Calculated properties

amorphous In-Ga-Zn oxide (In:Ga:Zn = 2:1:1), mean spectrum of 8 random O atoms, defect-free, quenched sample 1, 1 eV broadening, energy scale calibrated to ZnO's measured peak by LAK with a full core hole on r²SCAN geometries (remark: not checked against measurements; a learned potential made the glass) => O K-edge XAS peak cross-section (1st of 2 peaks) 0.88 Mb, cross section at the 2nd of 2 maxima in the O K-edge NEXAFS 0.73 Mb
Au [Fm-3m], Si on Au's site at the intrinsic stacking fault on (111) by PBEsol on rescaled r²SCAN geometries (VASP) (remark: not checked against measurements; a lower structure may be missing) => E_seg at the site nearest the fault plane, negative for binding -0.047 eV
titanium disilicide [Fddd, no. 70], bound C–vacancy pair, with the vacancy on the Si site, by r²SCAN (remark: not checked against measurements) => log₁₀ cv for 50% C trapping at 100 °C (cv in vacancies per host atom) -20.7, log₁₀ cv for 50% C trapping at 400 °C (cv in vacancies per host atom) -11.7, log₁₀ cv for 50% C trapping at 800 °C (cv in vacancies per host atom) -7.5
3C-SiC [F-43m], Gd on C's site, charge +3, Gd relaxed off the site by GGA-PBEsol (remark: from a small supercell, whose images affect the defect strongly) => gadolinium–silicon separation (2 closest Si atoms neighbouring Gd or its initial position) 2.47 angstrom, spring constant for stretching between gadolinium and each of the 2 closest silicon atoms adjacent to it or to its initial position 13.5 eV/Å², gadolinium–carbon separation (4 closest C atoms neighbouring Gd or its initial position) 2.53 angstrom, spring constant for stretching between gadolinium and each of the 4 closest carbon atoms adjacent to it or to its initial position 2.8 eV/Å², d(Gd–Si) for the 3rd–4th closest Si atoms among the neighbours of Gd and of its original site 2.78 angstrom, k_stretch(Gd–Si) for the 3rd–4th closest Si to Gd among those adjacent to it or to its initial site 6.5 eV/Å²